Relaxed structures from a DFT study of interstitial Mg at the threading screw (c-type) dislocation in AlN (P63mc)

They can include metastable forms and reference structures, such as a clean host or a free molecule. Learned potentials proposed many of the starting structures, and made any amorphous part.

The defect in the dipole's cell (Al336MgN336), relaxed in r2SCAN:
673
Lattice="17.0646 -18.8737 2.4891 20.2065 18.8737 -2.4891 0 0 9.9566" pbc="T T T"
N 26.643 11.677 -1.419
N 15.848 14.327 -1.365
N 17.379 11.668 -1.345
N 20.457 11.694 -1.216
N 23.55 11.696 -1.241
N 18.91 14.408 -1.137
N 22.007 14.404 -1.073
Al 14.228 9.884 -1.019
Al 26.669 9.877 -0.868
Al 15.795 7.22 -0.814
Al 17.349 9.882 -0.767
Al 15.799 12.54 -0.847
N 20.451 17.112 -0.846
Al 25.1 7.202 -0.721
Al 20.446 9.893 -0.653
Al 23.554 9.894 -0.685
Al 25.118 12.577 -0.682
Al 18.89 7.192 -0.633
Al 21.993 7.199 -0.599
Al 18.896 12.59 -0.644
Al 22.005 12.588 -0.587
Al 17.336 15.288 -0.575
Al 17.334 4.503 -0.535
Al 23.536 4.511 -0.465
Al 20.432 4.502 -0.432
Al 20.452 15.283 -0.427
Al 18.879 1.809 -0.198
Al 21.966 1.809 -0.167
Al 25.037 1.814 -0.229
Al 27.986 1.889 -0.211
N 4.926 4.51 -0.122
Al 17.305 -0.882 0.12
Al 20.417 -0.884 0.124
Al 1.826 0.884 0.051
Al 4.91 0.881 0.07
Al 36.011 0.88 0.071
Al 32.888 0.95 0.11
N 32.85 4.529 0.142
N 7.985 4.615 0.092
Al 14.114 -0.925 0.212
Al 23.511 -0.884 0.193
Al 7.945 0.923 0.242
N 9.336 2.075 0.172
N 27.996 -2.063 0.305
Al 26.574 -0.927 0.413
N 9.598 7.206 0.409
Al 15.765 -3.582 0.507
Al 6.46 3.594 0.47
N 11.067 -4.508 0.6
Al 25.068 -3.597 0.597
N 11.158 4.504 0.593
N 11.152 9.887 0.559
N 29.767 -4.512 0.694
Al 11.06 1.493 0.676
N 29.691 4.449 0.676
Al 12.664 -3.535 0.829
Al 31.357 3.504 0.802
Al 7.98 6.347 0.81
N 12.706 7.201 0.768
Al 26.598 -6.346 0.931
Al 29.669 -1.45 0.912
Al 9.449 3.77 0.882
N 28.184 7.18 0.893
N 14.256 9.89 0.882
N 7.978 -4.492 1.049
Al 28.077 -3.752 1.032
N 31.464 -1.947 1.024
N 12.867 1.959 1.045
N 26.632 9.872 1.032
N 15.812 12.584 1.047
N 14.274 4.551 1.109
N 15.811 7.206 1.086
N 17.359 9.893 1.131
Al 11.13 -6.291 1.177
N 9.563 -1.743 1.214
N 26.577 4.521 1.184
Al 11.115 6.301 1.174
N 25.062 7.202 1.174
N 20.444 9.898 1.248
N 23.534 9.901 1.215
N 25.092 12.593 1.221
Al 9.571 -8.998 1.317
Al 29.737 -6.311 1.281
N 4.902 -4.478 1.334
Al 29.785 6.256 1.263
N 18.892 7.181 1.267
N 21.98 7.19 1.302
Al 12.67 8.993 1.327
N 18.904 12.61 1.255
N 21.996 12.605 1.312
N 17.356 15.323 1.319
N 17.333 4.471 1.364
N 23.512 4.488 1.435
Al 8.016 -6.305 1.548
Al 9.565 -3.624 1.505
N 6.433 -1.778 1.514
N 34.398 -1.732 1.537
N 20.423 4.476 1.468
Al 28.223 8.974 1.471
Al 14.227 11.68 1.47
N 20.454 15.307 1.471
Al 31.329 -3.683 1.583
N 3.354 -1.77 1.642
N 15.755 1.745 1.6
N 27.887 1.859 1.637
Al 12.697 3.677 1.567
Al 14.231 6.341 1.586
Al 15.785 9.002 1.625
N 18.857 1.768 1.703
N 21.939 1.774 1.735
N 24.958 1.784 1.668
Al 28.145 3.707 1.739
Al 26.638 6.328 1.675
Al 25.095 8.995 1.731
Al 26.652 11.648 1.664
Al 17.343 11.683 1.733
Al 15.787 14.373 1.694
Al 17.326 6.295 1.828
Al 18.889 8.988 1.804
Al 21.992 8.996 1.844
Al 23.55 11.689 1.838
Al 6.469 -3.613 1.905
Al 15.761 3.603 1.932
Al 20.432 6.296 1.936
Al 23.536 6.306 1.897
Al 20.443 11.691 1.86
Al 18.885 14.391 1.939
N 17.296 -0.933 2.016
N 20.419 -0.924 2.026
N 1.814 0.926 1.95
N 4.911 0.928 1.974
N 35.972 0.937 1.964
N 32.76 1.025 2.039
Al 25.07 3.621 2.036
Al 22 14.382 2.004
Al 3.358 -3.6 2.054
N 14.089 -0.98 2.132
N 23.529 -0.925 2.099
Al 32.795 -0.89 2.136
N 7.95 0.935 2.106
Al 18.867 3.6 2.105
Al 21.969 3.606 2.137
Al 7.888 -0.892 2.213
Al 10.677 -0.731 2.196
Al 29.209 0.631 2.171
Al 14.123 0.943 2.204
Al 20.444 17.073 2.231
N 18.887 -14.368 2.301
N 18.869 -3.611 2.286
N 21.984 -3.61 2.324
Al 1.801 -0.908 2.338
Al 4.897 -0.913 2.316
N 26.617 -0.918 2.287
Al 35.955 -0.902 2.311
N 15.772 -14.355 2.369
N 15.75 -3.62 2.403
Al 17.298 0.907 2.362
Al 20.399 0.909 2.415
Al 23.464 0.916 2.445
Al 26.406 0.913 2.424
N 10.972 0.986 2.432
N 6.478 3.619 2.375
N 17.327 -11.678 2.492
N 20.436 -11.673 2.475
N 18.879 -8.984 2.52
N 17.32 -6.297 2.501
N 20.431 -6.291 2.461
N 25.096 -3.612 2.501
N 23.528 -11.644 2.606
N 15.771 -8.997 2.624
N 21.984 -8.973 2.565
N 23.545 -6.296 2.573
Al 3.365 1.783 2.647
N 14.21 -11.667 2.663
N 14.207 -6.342 2.692
N 12.636 -3.687 2.734
Al 15.736 -1.771 2.745
Al 18.862 -1.783 2.697
Al 21.972 -1.784 2.738
Al 34.416 1.795 2.686
N 9.554 3.692 2.74
N 31.3 3.694 2.72
N 8.025 6.324 2.709
Al 17.336 -15.288 2.829
Al 20.433 -15.294 2.831
N 25.1 -8.993 2.754
N 26.645 -6.322 2.831
N 29.702 -1.097 2.767
Al 6.441 1.783 2.761
N 12.64 -8.996 2.875
Al 20.425 -4.477 2.945
N 28.173 -3.675 2.921
Al 25.079 -1.78 2.893
Al 14.24 -15.276 2.962
Al 18.885 -12.592 3.013
N 11.071 -11.688 2.974
Al 17.325 -4.479 2.984
Al 9.494 1.845 3.038
Al 4.914 4.485 2.953
Al 15.786 -12.586 3.102
Al 21.975 -12.586 3.073
Al 17.338 -9.894 3.135
Al 20.43 -9.885 3.109
Al 18.882 -7.182 3.082
Al 21.975 -7.175 3.122
N 11.082 -6.308 3.078
Al 23.526 -4.48 3.052
N 11.156 6.275 3.075
Al 23.514 -9.871 3.235
N 9.531 -8.996 3.214
Al 15.791 -7.204 3.195
N 29.774 -6.297 3.181
Al 14.241 -4.543 3.183
Al 7.979 4.52 3.224
Al 32.905 4.542 3.18
N 29.739 6.308 3.165
N 12.706 8.969 3.227
Al 12.681 -12.578 3.339
Al 14.234 -9.887 3.31
Al 25.066 -7.199 3.31
Al 12.726 -1.964 3.324
Al 28.178 -1.857 3.334
Al 31.356 1.962 3.275
N 7.956 -6.335 3.448
Al 26.59 -4.525 3.355
N 9.424 -3.73 3.375
N 28.19 8.987 3.371
N 14.265 11.664 3.369
Al 26.63 -9.88 3.489
Al 12.678 -7.207 3.473
N 31.323 -3.576 3.471
N 12.666 3.517 3.465
N 14.246 6.268 3.48
Al 9.564 7.19 3.481
N 15.808 8.971 3.523
Al 11.121 -9.904 3.611
Al 28.183 -7.194 3.608
N 28.073 3.799 3.576
N 26.593 6.348 3.574
N 25.073 9.002 3.631
Al 11.12 9.882 3.64
N 17.376 11.666 3.629
N 26.634 11.667 3.565
N 15.86 14.345 3.578
Al 11.1 -4.519 3.665
Al 11.072 4.494 3.691
N 17.344 6.265 3.726
N 18.906 8.971 3.703
N 21.992 8.987 3.745
N 23.546 11.701 3.738
Al 9.566 -7.215 3.834
Al 29.727 -4.516 3.778
N 6.43 -3.58 3.814
N 10.965 -1.381 3.798
N 29.619 1.379 3.763
N 15.78 3.559 3.823
Al 29.764 4.537 3.757
N 20.438 6.273 3.835
N 23.525 6.286 3.798
N 20.456 11.692 3.761
N 18.916 14.398 3.841
N 25.064 3.592 3.942
Al 12.659 7.187 3.859
N 22.011 14.405 3.906
N 3.342 -3.573 3.954
N 32.813 -0.819 4.042
N 18.878 3.571 4.002
N 21.972 3.575 4.036
Al 28.218 7.201 3.962
Al 14.226 9.876 3.962
N 7.909 -0.873 4.061
N 14.116 0.861 4.118
Al 26.661 9.876 4.114
Al 15.8 12.554 4.116
N 20.472 17.106 4.132
Al 7.967 -4.599 4.165
Al 9.289 -2.062 4.199
Al 31.161 -1.778 4.152
N 1.8 -0.877 4.237
N 4.887 -0.879 4.215
N 35.961 -0.868 4.206
Al 14.191 4.483 4.163
Al 15.771 7.187 4.164
Al 17.34 9.875 4.207
N 17.299 0.874 4.255
N 20.414 0.88 4.313
N 23.503 0.885 4.345
N 26.521 0.88 4.264
Al 12.444 1.76 4.275
Al 27.953 2.053 4.266
Al 26.594 4.618 4.313
Al 18.879 7.187 4.343
Al 25.079 7.23 4.262
Al 20.441 9.89 4.325
Al 23.545 9.903 4.295
Al 18.896 12.583 4.333
Al 25.117 12.582 4.297
Al 4.901 -4.504 4.412
Al 17.305 4.492 4.44
Al 21.983 7.2 4.381
Al 22.003 12.59 4.392
Al 17.347 15.271 4.406
N 3.402 1.812 4.545
Al 20.421 4.5 4.545
Al 23.525 4.512 4.51
Al 20.457 15.279 4.549
N 15.804 -1.826 4.641
N 18.893 -1.81 4.596
N 22.011 -1.808 4.638
Al 34.357 -1.788 4.593
Al 15.696 1.8 4.618
N 34.511 1.86 4.568
N 17.327 -15.252 4.728
N 20.436 -15.26 4.731
Al 3.349 -1.808 4.726
Al 6.435 -1.812 4.651
N 6.533 1.807 4.662
N 20.444 -4.494 4.846
N 25.165 -1.805 4.798
Al 18.848 1.807 4.774
Al 21.956 1.814 4.822
Al 25.047 1.829 4.804
N 14.214 -15.228 4.855
N 18.886 -12.572 4.912
N 17.333 -4.505 4.882
N 9.716 1.851 4.896
N 4.951 4.5 4.855
N 15.773 -12.561 5
N 21.991 -12.569 4.973
N 17.336 -9.889 5.034
N 20.44 -9.879 5.01
N 18.888 -7.19 4.982
N 21.997 -7.183 5.022
N 23.567 -4.494 4.956
Al 1.842 0.887 5.027
Al 36.031 0.897 5.026
Al 17.33 -17.084 5.127
N 23.543 -9.875 5.133
N 15.792 -7.223 5.093
N 14.267 -4.616 5.078
Al 17.343 -0.884 5.088
Al 20.441 -0.883 5.103
Al 4.949 0.878 5.058
Al 33.019 0.95 5.144
N 31.631 2.135 5.103
N 8.065 4.512 5.114
N 32.941 4.656 5.074
N 12.659 -12.523 5.227
N 14.216 -9.869 5.207
N 25.106 -7.202 5.207
N 26.674 -4.516 5.243
N 12.911 -2.079 5.157
Al 14.301 -0.929 5.237
Al 23.558 -0.88 5.171
Al 8.141 0.917 5.17
N 28.383 -1.791 5.259
Al 18.886 -14.391 5.379
N 26.664 -9.891 5.387
N 12.65 -7.206 5.375
Al 18.888 -3.577 5.365
Al 21.991 -3.577 5.402
Al 26.719 -0.872 5.377
N 9.611 7.191 5.378
Al 15.787 -14.384 5.452
N 11.092 -9.885 5.512
N 28.226 -7.208 5.507
Al 20.436 -6.274 5.54
Al 15.791 -3.597 5.469
Al 6.485 3.577 5.465
N 11.153 9.875 5.538
Al 17.342 -11.691 5.571
Al 20.433 -11.685 5.554
Al 18.888 -8.983 5.598
Al 21.979 -8.974 5.645
Al 17.342 -6.285 5.575
N 11.088 -4.507 5.564
Al 25.096 -3.576 5.595
Al 29.933 1.474 5.593
N 11.18 4.497 5.584
N 29.738 4.528 5.641
Al 14.243 -11.669 5.735
Al 23.516 -11.672 5.694
Al 15.801 -9 5.704
N 9.537 -7.204 5.734
Al 23.536 -6.277 5.653
N 29.801 -4.53 5.669
Al 11.181 -1.506 5.653
Al 25.079 -8.99 5.832
Al 14.268 -6.35 5.785
Al 9.584 3.522 5.804
Al 31.463 3.83 5.829
Al 8.02 6.289 5.78
N 12.703 7.185 5.755
Al 26.634 -6.301 5.905
Al 12.798 -3.776 5.864
N 28.185 7.204 5.865
N 14.258 9.872 5.86
Al 12.681 -8.996 5.953
Al 28.203 -3.588 5.958
N 9.373 -1.966 6.012
N 14.263 4.481 6.045
N 26.642 9.897 6.014
N 15.846 12.527 6.016
Al 11.13 -11.678 6.059
Al 11.129 -6.306 6.141
N 7.966 -4.556 6.069
N 31.39 -1.852 6.083
N 28.134 1.907 6.119
N 15.806 7.182 6.059
N 17.367 9.868 6.106
N 12.679 1.731 6.214
N 26.612 4.538 6.212
Al 11.113 6.279 6.164
N 18.897 7.174 6.244
N 25.075 7.207 6.162
N 20.45 9.893 6.227
N 23.54 9.904 6.195
N 18.915 12.597 6.235
N 25.104 12.605 6.197
Al 9.574 -8.996 6.291
Al 29.738 -6.307 6.274
N 4.902 -4.472 6.312
N 17.337 4.473 6.342
Al 29.779 6.298 6.254
N 21.987 7.186 6.281
Al 12.672 8.981 6.305
N 22.005 12.605 6.292
N 17.376 15.299 6.316
N 20.436 4.472 6.446
N 23.533 4.476 6.411
Al 28.227 8.993 6.45
Al 14.237 11.662 6.439
N 20.469 15.304 6.449
Al 9.543 -3.686 6.534
Al 31.336 -3.667 6.504
N 34.439 -1.772 6.495
N 6.482 -1.75 6.547
N 15.809 1.773 6.522
Al 12.677 3.612 6.499
Al 14.226 6.295 6.539
Al 8.011 -6.344 6.55
N 3.373 -1.768 6.628
Al 28.195 3.634 6.63
Al 15.785 8.983 6.597
Al 26.675 11.684 6.642
N 18.886 1.771 6.674
N 21.99 1.773 6.719
N 25.119 1.765 6.697
Al 26.658 6.34 6.671
Al 25.106 9.006 6.712
Al 17.363 11.65 6.712
Al 15.846 14.278 6.69
Al 29.938 -1.01 6.754
Al 17.33 6.293 6.806
Al 18.897 8.978 6.782
Al 22 8.994 6.823
Al 20.454 11.686 6.839
Al 23.563 11.694 6.816
Al 6.476 -3.607 6.884
N 1.858 0.925 6.926
N 36.067 0.937 6.926
Al 15.77 3.607 6.91
Al 20.439 6.292 6.914
Al 23.547 6.302 6.872
Al 18.908 14.379 6.919
N 17.367 -17.049 7.021
Al 3.364 -3.598 7.037
N 17.342 -0.931 6.994
N 20.447 -0.923 7.003
N 4.962 0.929 6.953
N 33.125 0.938 6.988
Al 25.1 3.619 7.021
Al 22.016 14.383 6.983
N 14.296 -0.945 7.103
N 23.567 -0.928 7.065
Al 32.908 -0.887 7.118
N 8.164 0.974 7.089
Al 18.878 3.602 7.079
Al 21.987 3.604 7.119
Al 8.113 -0.949 7.159
Al 11.575 0.704 7.19
N 30.313 0.72 7.16
Al 14.358 0.882 7.214
Al 20.466 17.071 7.207
N 18.901 -14.368 7.279
N 18.885 -3.609 7.266
N 21.996 -3.608 7.301
Al 1.821 -0.907 7.316
Al 4.936 -0.911 7.299
N 26.742 -0.937 7.282
Al 35.983 -0.902 7.274
Al 17.343 0.91 7.336
Al 26.762 0.982 7.339
N 15.793 -14.348 7.352
N 20.438 -6.294 7.439
N 15.773 -3.622 7.375
N 11.266 -1.013 7.42
Al 20.434 0.911 7.39
Al 23.549 0.913 7.407
N 6.502 3.616 7.36
N 17.339 -11.674 7.47
N 20.447 -11.678 7.454
N 18.887 -8.985 7.498
N 21.994 -8.983 7.544
N 17.33 -6.298 7.477
N 25.11 -3.608 7.489
N 23.552 -11.678 7.59
N 14.237 -11.627 7.635
N 15.782 -8.984 7.603
N 23.55 -6.297 7.552
Al 3.4 1.783 7.621
N 25.102 -9.006 7.729
N 14.224 -6.327 7.686
N 12.694 -3.702 7.723
Al 18.89 -1.781 7.678
Al 21.996 -1.779 7.713
Al 6.517 1.766 7.696
Al 34.569 1.798 7.704
Al 31.635 1.882 7.733
N 9.613 3.677 7.709
N 31.354 3.73 7.67
N 8.038 6.334 7.671
Al 17.35 -15.286 7.809
Al 20.449 -15.295 7.808
N 26.647 -6.35 7.796
N 28.193 -3.729 7.839
Al 15.808 -1.787 7.766
Al 25.116 -1.757 7.848
Al 14.253 -15.26 7.93
N 12.646 -8.981 7.854
Al 20.435 -4.478 7.923
Al 4.928 4.479 7.935
Al 18.893 -12.592 7.991
N 11.087 -11.66 7.966
N 11.087 -6.282 8.043
Al 17.339 -4.483 7.958
Al 23.533 -4.478 8.033
Al 12.753 -1.858 8.031
Al 15.795 -12.575 8.074
Al 21.987 -12.597 8.054
Al 17.344 -9.89 8.115
Al 20.436 -9.889 8.088
Al 18.888 -7.183 8.06
Al 21.98 -7.181 8.1
N 11.16 6.298 8.066
Al 23.524 -9.893 8.21
N 9.536 -8.973 8.193
Al 15.803 -7.196 8.182
N 29.775 -6.32 8.174
Al 14.27 -4.526 8.21
Al 8.008 4.534 8.153
Al 32.926 4.531 8.208
N 29.725 6.244 8.158
N 12.708 8.982 8.205
Al 12.724 -12.507 8.33
Al 14.247 -9.862 8.291
Al 25.067 -7.213 8.283
Al 26.601 -4.558 8.294
Al 9.525 1.955 8.296
N 14.266 11.669 8.34
Al 12.682 -7.193 8.447
N 7.996 -6.275 8.445
N 31.434 -3.767 8.39
N 9.576 -3.529 8.431
Al 28.115 -1.997 8.418
N 12.819 3.719 8.368
N 14.286 6.325 8.44
N 28.193 8.969 8.351
Al 26.631 -9.896 8.465
Al 9.565 7.194 8.464
N 15.818 8.991 8.498
Al 11.125 -9.882 8.594
Al 28.181 -7.207 8.59
N 29.854 -1.459 8.566
N 28.137 3.469 8.572
N 26.63 6.284 8.565
N 25.088 8.986 8.609
Al 11.118 9.879 8.617
Al 11.171 -4.502 8.663
Al 29.754 -4.523 8.737
Al 29.792 4.434 8.733
Al 11.144 4.511 8.651
N 17.356 6.276 8.708
N 18.912 8.974 8.683
N 21.997 8.986 8.723
Al 9.583 -7.192 8.825
N 6.461 -3.564 8.775
N 11.283 1.362 8.784
N 15.811 3.573 8.819
N 20.447 6.274 8.814
N 23.534 6.279 8.771
Al 12.676 7.203 8.825
N 3.362 -3.572 8.935
N 25.063 3.574 8.915
N 32.903 -0.869 8.994
N 18.895 3.572 8.978
N 21.982 3.575 9.017
Al 28.229 7.179 8.953
Al 8.048 -4.49 9.124
Al 31.498 -2.071 9.141
N 8.123 -0.867 9.073
Mg 30.138 0.459 9.148
N 14.338 0.862 9.061
Al 9.79 -1.768 9.229
N 1.823 -0.879 9.216
N 4.941 -0.877 9.192
N 35.99 -0.871 9.177
N 17.353 0.874 9.235
Al 12.956 2.051 9.191
Al 14.273 4.592 9.163
N 20.427 0.877 9.287
N 23.502 0.866 9.297
N 26.588 0.854 9.271
Al 26.646 4.516 9.255
Al 4.931 -4.492 9.388
N 3.373 1.814 9.52
Al 6.54 -1.804 9.567
N 18.862 -1.81 9.579
N 21.977 -1.812 9.613
Al 34.414 -1.793 9.588
N 6.452 1.824 9.591
N 34.473 1.83 9.605
N 31.423 1.917 9.634
N 17.346 -15.251 9.711
N 20.453 -15.26 9.708
Al 3.384 -1.806 9.697
N 15.725 -1.812 9.668
N 25.072 -1.824 9.748
Al 15.803 1.806 9.661
N 14.237 -15.234 9.838
N 20.427 -4.496 9.824
N 18.889 -12.568 9.891
N 17.307 -4.497 9.861
N 23.538 -4.507 9.933
N 12.545 -1.861 9.889
N 15.777 -12.553 9.975
N 21.995 -12.575 9.954
N 17.328 -9.878 10.014
N 20.436 -9.88 9.988
N 18.875 -7.186 9.961
N 21.985 -7.188 9.999
Al 17.383 -17.084 10.108
N 23.537 -9.882 10.107
N 15.766 -7.193 10.078
N 14.188 -4.519 10.101
N 12.673 -12.532 10.228
N 14.212 -9.865 10.189
N 25.082 -7.229 10.182
N 26.604 -4.606 10.194
N 12.634 -7.201 10.346
Al 18.87 -3.578 10.343
Al 15.802 -14.373 10.425
Al 18.898 -14.387 10.358
N 26.661 -9.892 10.366
Al 21.973 -3.58 10.38
Al 17.343 -11.684 10.549
Al 20.435 -11.686 10.532
N 11.085 -9.898 10.493
N 28.213 -7.213 10.492
Al 20.426 -6.275 10.518
Al 18.884 -8.98 10.577
Al 21.975 -8.977 10.621
Al 17.329 -6.277 10.558
Al 23.523 -6.286 10.628
Al 14.25 -11.664 10.724
Al 23.52 -11.676 10.664
Al 15.79 -8.983 10.684
N 9.539 -7.2 10.722
Al 25.069 -9.004 10.81
Al 14.226 -6.299 10.758
Al 12.673 -8.993 10.932
Al 11.12 -11.701 11.035
N 17.345 -17.056 12.009
